Within PBE0-D3(BJ), the gas-phase reaction Os(CO)4 → Os(CO)3 + CO is found to have a relaxed force constant of the cleaved bond, before cleavage of 250 N/m and a total Bader charge of the departing ligand in the reactant complex of -0.20 e.